{"formula": "α-quartz SiO2(0001) with 9.7 geminal silanols per nm²", "case": "surface O atom (bonded to H and Si, and to Al of the adsorbate; donating an H bond to O; 0.1 Å below the adsorbate-free surface's top heavy atom) beside intact adsorbed AlMe2Cl, coverage 0.70 per nm²", "xc": "HSE06 ΔSCF on r2SCAN+rVV10 geometries", "remark": "its lab check passed, but had no case like this", "O 1s core-electron binding energy (CEBE) from the adsorbate-free substrate's vacuum level on a scale anchored to one measured line [eV]": 538.95, "XPS chemical shift of O 1s from the substrate component [eV]": 0.96}
{"formula": "surface-hydroxylated (0001) α-Al2O3 (areal density of bridging OH = 15.3 nm⁻²)", "case": "surface O atom (bonded to H and 2 Al, and to Ta of the adsorbate; donating 2 H bonds to O; level with the adsorbate-free surface's top heavy atom; O-Al 1.92 to 2.00 Å, O-adsorbate Ta 2.21 Å) beside the adsorbed product of the step O-H* + TaCl5 → O-TaCl4* + HCl, coverage 0.73 per nm²", "xc": "HSE06 ΔSCF on r2SCAN+rVV10 geometries", "remark": "its lab check passed, but had no case like this; the product may have lower forms", "O 1s core-electron binding energy (CEBE) from the adsorbate-free substrate's vacuum level on a scale anchored to one measured line [eV]": 536.28, "XPS chemical shift of O 1s from the substrate component [eV]": 2.13}
{"formula": "bare monoclinic HfO2(001)", "case": "surface O atom (bonded to 2 Hf, and to Si of the adsorbate; 0.1 Å above the adsorbate-free surface's top heavy atom) beside reacted SiMe3Cl (split into C3H9Si (on O) and Cl (on Hf)), coverage 0.95 per nm²", "xc": "HSE06 ΔSCF on r2SCAN+rVV10 geometries", "remark": "its lab check passed, but had no case like this; the surface is metastable, as it has a lower form; other products may be lower", "O 1s core-electron binding energy (CEBE) from the adsorbate-free substrate's vacuum level on a scale anchored to one measured line [eV]": 536.71, "XPS chemical shift of O 1s from the substrate component [eV]": 0.67}